DFT results

Within vdW-DF2, AgBi3O4Br2 (Amm2) is found to have a calculated min. direct gap of 1.604 eV.
A freestanding sheet of monoclinic Hf2 Se6 Sn1 (C2/m) (1 monolayer) was studied in optB88-vdW, where its calculated min. direct gap equals 0.926 eV.
A sheet of AuGaBrI3 (P1) (2 layers) was studied in HSE06+D3(BJ), where its calculated min. direct gap equals 2.882 eV.
Within DFT-PBEsol, the (110) facet of tetragonal ordered PbSnS1.5Se0.5 (P4mm) (t_film = 11.7 Å) is found to have a calculated min. direct gap of 0.799 eV.
rhombohedral Bi1 F6 Rb1 (R-3) was studied in HISS, where its calculated min. direct gap equals 6.450 eV.
Ga3As2Sb (P31m) was studied in HISS, where its calculated min. direct gap equals 0.737 eV.
Within DFT (LDA), a freestanding sheet of monoclinic Br2 Cd1 I2 Pb1 (C2/m) (1 monolayer) is found to have a calculated min. direct gap of 2.748 eV.
Within hybrid DFT (HSE06), the (001) facet of orthorhombic Ge1 Mg1 Sr1 (Pnma) (t_film = 8.5 Å) is found to have a calculated min. direct gap of 0.328 eV.
The (11-20) facet of rhombohedral Cd2 Hg1 O3 (R-3m) (t_film = 3.4 Å) was studied in HISS+SOC, where its calculated min. direct gap equals 3.306 eV.
The (11-20) facet of trigonal Cu3 P2 Y1 (P-3m1) (t_film = 7.9 Å) was studied in hybrid DFT (HSE06) (remark: doubtful), where its calculated min. direct gap equals 0.906 eV.
Cs5HF4 (I4/m) was studied in PBEsol+D3(BJ), where its calculated min. direct gap equals 3.706 eV.
Within hybrid DFT (HSE06), tetragonal Cl4 Cs2 I2 Pd1 (I4/mmm) is found to have a calculated min. direct gap of 2.170 eV.
The (001) facet of theta-Al2O3 (t_film = 10.9 Å) was studied in HSE06@PBE, where its calculated min. direct gap equals 4.700 eV. Experimentally, bulk Al2O3 (sapphire, R-3c) has a band gap of 9.0 eV (300 K).
Within r2SCAN+rVV10, the (110) facet of monoclinic Ba2 O8 Zr3 (C2/m) (t_film = 17.2 Å) is found to have a calculated min. direct gap of 4.354 eV.
Within hybrid DFT (HSE06), the (100) facet of monoclinic Bi1 O3 Sc1 (P21/c) (t_film = 13.0 Å) is found to have a calculated min. direct gap of 4.154 eV.
The (100) facet of tetragonal ordered HgSe0.2Te0.8 (I-4) (t_film = 15.3 Å) was studied in hybrid DFT (HSE06), where its calculated min. direct gap equals 1.305 eV.